DFT-PBE run on ordered Sc₀.₅Al₀.₅N (101̄0) surface in R3̄m, 3.5 Å thick film finished: E_vac − E_CBM = 2.35 eV
DFT-PBE run on BiSb3Se2S2Te2, sheet finished: E_vac − E_CBM = 4.82 eV
DFT-PBE run on NaC (110) surface in I4₁/acd, 4.7 Å thick film finished: E_vac − E_CBM = 0.93 eV
DFT-r2SCAN run on ordered Hf₀.₇₅Ti₀.₂₅S₂ in P3̄m1, 2D slab, 2L finished: E_vac − E_CBM = 5.58 eV
r2SCAN+rVV10 run on 2H-WSSe in P63mc, sheet, 1 layer (remark: doubtful) finished: E_vac − E_CBM = 3.33 eV
PBE+D3(BJ) run on GaS in P6̄m2, 2D slab, thickness 1 layer finished: E_vac − E_CBM = 3.77 eV
PBEsol+D3 run on alpha-La₂S₃ (010) surface, 6.1 Å thick film finished: E_vac − E_CBM = 3.09 eV
DFT-PBEsol run on LaTaO₄ (010) surface in C2/c, 11.4 Å thick film finished: E_vac − E_CBM = 2.99 eV
DFT (LDA) run on CaMgO4 in P21/c, (001) surface, 5.2 Å film finished: E_vac − E_CBM = 1.89 eV
PBE+D3 run on Cd₂SnO₄ (010) surface in Pbam, 10.1 Å thick film finished: E_vac − E_CBM = 5.23 eV
DFT-PBEsol run on Pb₄TeSSe₂ (100) surface in I4/mmm, 15.4 Å thick film finished: E_vac − E_CBM = 3.98 eV
DFT (LDA) run on TiSnF₈ in Cmmm, 2D slab, 2L finished: E_vac − E_CBM = 7.11 eV
r2SCAN+D3(BJ) run on ordered Hf₀.₅Ti₀.₅Se₂ in C2/m, 2D slab, 2L finished: E_vac − E_CBM = 5.43 eV
revPBE run on B₂NP (112̄0) surface in R3m, 7.3 Å thick film finished: E_vac − E_CBM = 4.69 eV
HSE06@PBE run on cubic SrF2 in Fm-3m, (111) surface, 10.1 Å film finished: E_vac − E_CBM = 1.17 eV
r2SCAN+rVV10 run on ordered W₀.₅Mo₀.₅O₃ in Pmc2₁, 2D slab, 2L (remark: doubtful) finished: E_vac − E_CBM = 8.14 eV
HSE06@PBE run on trirutile MgTa₂O₆ (001) surface, 13.8 Å thick film finished: E_vac − E_CBM = 4.04 eV
DFT-PBEsol run on ordered Cd₀.₂Zn₀.₈Se (100) surface in I4̄m2, 4.0 Å thick film finished: E_vac − E_CBM = 3.52 eV
DFT-HSE06 run on BAs in P6₃/mmc, 2D slab, 3L finished: E_vac − E_CBM = 4.84 eV
DFT-PBEsol run on Si₃Ge₂Sn (112̄0) surface in P3m1, 8.1-Å-thick slab passivated with hydrogen finished: E_vac − E_CBM = 3.44 eV
DFT (LDA) run on CsPbBr3 in Pnma, (010) surface, 6.7 Å film finished: E_vac − E_CBM = 2.72 eV
DFT (LDA) run on ordered Zr₀.₅Ti₀.₅O₂ (001) surface in P2/c, 5.2 Å thick film finished: E_vac − E_CBM = 3.68 eV
PBE+D3 run on ordered AlP₀.₅As₀.₅ (112̄0) surface in R3m, 7.9 Å thick film finished: E_vac − E_CBM = 4.26 eV
DFT-r2SCAN run on ordered Hf₀.₅Zr₀.₅O₂ (010) surface in Pmmn, 3.6 Å thick film finished: E_vac − E_CBM = 2.25 eV